formula  space group  system  theory  result
Cd2S3Zn  No. 36  temperature: 300  r2SCAN+rVV10  κL along the highest-κ direction at 300 K (r2SCAN, BTE) 8.46 W m⁻¹ K⁻¹; isotropic average of the lattice thermal conductivity tensor at 300 K without isotopic disorder (phonon Boltzmann equation, r2SCAN meta-GGA) 8.24 W m⁻¹ K⁻¹; fractional four-phonon contribution to the inverse lifetime of heat-carrying phonons at 300 K from Boltzmann transport theory at the r2SCAN level 24.2 %; Λ50 at 300 K (phonon BTE, r2SCAN) 151.3 nm; κL along a at 300 K (BTE, r2SCAN) 7.50 W m⁻¹ K⁻¹; lattice thermal cond. κ_latt ∥ b (T = 300 K, r2SCAN, Boltzmann eq.) 7.95 W m⁻¹ K⁻¹
Cd4MgSe5  No. 82  -  r2SCAN+rVV10  κL along the highest-κ direction at 300 K (r2SCAN, BTE) 4.50 W m⁻¹ K⁻¹
BCaO4Sc  No. 62  -  r2SCAN  κL along the highest-κ direction at 300 K (r2SCAN, BTE) 4.24 W m⁻¹ K⁻¹
Cs4Sn2Te7  C2/c  -  r2SCAN+rVV10  κL along the highest-κ direction at 300 K (r2SCAN, BTE) 0.39 W m⁻¹ K⁻¹
orthorhombic Bi2O5Si  No. 36  -  r2SCAN  κL along the highest-κ direction at 300 K (r2SCAN, BTE) 3.15 W m⁻¹ K⁻¹
C2MgNa2O6  No. 148  -  r2SCAN  κL along the highest-κ direction at 300 K (r2SCAN, BTE) 3.51 W m⁻¹ K⁻¹
BiSbTe3  P2/m  -  r2SCAN+rVV10  κL along the highest-κ direction at 300 K (r2SCAN, BTE) 1.87 W m⁻¹ K⁻¹
As3BiCd2Si2  No. 5  -  r2SCAN  κL along the highest-κ direction at 300 K (r2SCAN, BTE) 3.98 W m⁻¹ K⁻¹